Computed values

r2SCAN+rVV10 run on SrIn2Se4 (Fddd), (131) surface finished: surface energy per unit area = 0.54 J/m^2
phonons at Γ and the response to a field (r2SCAN) run on HgBeS2 (I-42d) finished: static dielectric constant used in AMSET = 14.9, effective phonon energy for polar optical scattering = 24 meV
r²SCAN run on Tb2Co2Ge (Cmmm) finished: density = 8.78 g cm⁻³, ΔE vs. competing phases = 151 meV/atom, electronic DOS g(EF) = 0.47 per eV per atom
r2SCAN+D4 run on rhombohedral lanthanum tungsten nitride finished: E_f = -1.29 eV atom⁻¹
Boltzmann equation in PET-OMat, on a structure that the potential relaxed and DFT didn't run on Ca2Mn3O8 (C2/m), temperature: 300 finished: off-diagonal share of the lattice thermal conductivity at 300 K in an MLIP-based BTE calculation = 2.42 %, 4-phonon scattering normalised by total scattering for heat-transporting modes at 300 K (phonon Boltzmann equation, MLFF) = 3.2 %, phonon mean free path at 50% cumulative lattice thermal conductivity at 300 K (BTE, machine-learning potential) = 46.5 nm, aa component of the lattice thermal conductivity tensor at 300 K (phonon Boltzmann equation, ML interatomic potential) = 9.35 W/m-K, lattice contribution to the thermal conductivity along b at 300 K (Boltzmann transport, ML interatomic potential) = 14.96 W/m-K, lattice thermal conductivity along [001] at 300 K obtained by solving the BTE with MLIP force constants = 16.01 W/m-K
HSE06, with r2SCAN's spin-orbit correction run on NaSrLaBr6 (P3) finished: calculated photodiode Eg = 4.97 eV
Boltzmann equation in r2SCAN run on Mn2AlCr3Se8 (R-3m) (remark: without scattering by spins) finished: r2SCAN anisotropy ratio (max/min) of the lattice thermal conductivity κL at 300 K = 1.06, minimum over directions of the r2SCAN lattice thermal conductivity (LTC) at 300 K = 9.30 W/m-K, average lattice thermal conductivity at 300 K from the Boltzmann transport equation with r2SCAN = 9.65 W/m-K
r²SCAN run on Ba2Ru7O18 (P-1), (010) surface finished: surface energy per unit area = 1.03 J/m^2